Simulation summary

[r2SCAN meta-GGA] BaRu2O8 (space group C2/m, monoclinic) (remark: may be too low, without LO-TO splitting): upper limit of the phonon spectrum = 933 cm⁻¹
[r2SCAN meta-GGA] Cs2LiGaF6 (space group P-3m1, trigonal): upper limit of the phonon spectrum = 575 cm⁻¹, highest longitudinal-optic mode frequency at the Brillouin zone centre = 573 cm⁻¹, ⟨ωph⟩ = 238 cm⁻¹, Debye temperature θD from the average phonon frequency = 456 K, widest gap in the phonon density of states = 44 cm⁻¹, zero-point vibrational energy (ZPVE) = 44.2 meV per atom
[r2SCAN+rVV10] ZnGaAlTe4 (space group I-4, tetragonal): upper limit of the phonon spectrum = 330 cm⁻¹, highest longitudinal-optic mode frequency at the Brillouin zone centre = 327 cm⁻¹, ⟨ωph⟩ = 144 cm⁻¹, Debye temperature θD from the average phonon frequency = 277 K, widest gap in the phonon density of states = 52 cm⁻¹, zero-point vibrational energy (ZPVE) = 26.8 meV per atom
[r2SCAN+rVV10] Pt2SnO6 (space group C2/m): upper limit of the phonon spectrum = 644 cm⁻¹, highest longitudinal-optic mode frequency at the Brillouin zone centre = 644 cm⁻¹, ⟨ωph⟩ = 410 cm⁻¹, Debye temperature θD from the average phonon frequency = 787 K, widest gap in the phonon density of states = 114 cm⁻¹, zero-point vibrational energy (ZPVE) = 76.3 meV per atom